Computed values

PBEsol ΔSCF on HSE06 geometries predicts that an O atom (bonded to 1 C at 1.45 Å and 1 Si at 1.62 Å with an angle of 126°; 0.6 Å into the amorphous SiO2 from the interface at the C face (000-1) of 4H-SiC) in a stack of SiO2/4H-SiC (polar faces) (remark: atoms' shifts narrowly missed their lab check; one small model of the interface) has an O 1s BE shift (reference: mean peak position inside the amorphous SiO2 film) of -0.33 eV, an initial-state contribution to the O 1s core-level shift relative to the mean line inside the amorphous SiO2 of 0.62 eV and an O 1s binding-energy shift due to final-state effects (reference: average line inside the amorphous SiO2 film) of -0.95 eV. LAK ΔSCF on r²SCAN geometries predicts that an O atom (neighbours Zn at 1.96 Å (which has 4 O), In at 2.12 Å (5 O), In at 2.13 Å (5 O), In at 2.23 Å (5 O); 3.53 Å from the defect) at an O vacancy (charge +2; the missing O was bonded to 4 In; nearest metals In at 1.8 Å, In at 2.3 Å, In at 2.7 Å, In at 2.7 Å and In at 3.4 Å) in In-Zn-O in the amorphous phase (In:Zn at. ratio 1:1) (remark: not checked against measurements; a learned potential made the glass; the structure isn't a minimum in HSE06; includes a lasting rearrangement of the glass; without the cell's charged background, about 0.2 eV higher per unit of positive charge) has a XPS chemical shift ΔEb of the O 1s level relative to its mean in the defect-free film of 0.40 eV. r²SCAN ΔSCF predicts that V_In in monoclinic InGaZnO4 (P2/m) (Ga and Zn ordered in rows, charge -3, on the In site with 6 O at 2.15 to 2.21 Å, atom: O with 1 Zn at 1.88 Å and 2 In at 2.06 Å, 2.4 Å from the defect) (remark: such values missed their lab check) has a ΔEB(O 1s) relative to the same site in the perfect lattice of -1.80 eV, an O 1s core-level shift with respect to the site-averaged pristine bulk value of -2.04 eV, an O 1s initial-state CLS vs. the equivalent site in defect-free bulk of -1.94 eV and a core-hole screening component of the oxygen 1s XPS chemical shift vs. the same crystallographic site in the defect-free crystal of 0.14 eV. HSE06 ΔSCF on r²SCAN geometries predicts that an O atom (neighbours In at 2.08 Å (which has 5 O), In at 2.15 Å (6 O), In at 2.15 Å (6 O); 3.3 Å from the defect) at an O vacancy holding one H (charge +1; as H on metal; the missing O was bonded to 3 In; nearest metals In at 2.3 Å, In at 2.7 Å, In at 2.8 Å, In at 2.8 Å and In at 3.6 Å) in amorphous form of In2O3 (remark: not checked against measurements; a learned potential made the glass; without the cell's charged background, about 0.2 eV higher per unit of positive charge) has a XPS chemical shift ΔEb of the O 1s level relative to its mean in the defect-free film of -0.42 eV.